Calculations on a neutral As-on-P antisite (AsP) (site 2 of 2) in monoclinic Ga4NP2As (space group Pm) (supercell of 32 atoms) with r2SCAN yield a mean outward relaxation of the nearest neighbours around the defect of 0.058 angstrom and a maximum host-atom displacement of 0.062 angstrom.
With PET-MAD-S 1.6 (machine-learned potential), we obtain for the (11-20) surface of hexagonal scandium tantalum nitride (ScTaN2) (space group P63/mmc) (slab thickness = 4.6 Å) a surface energy of 3.12 J/m².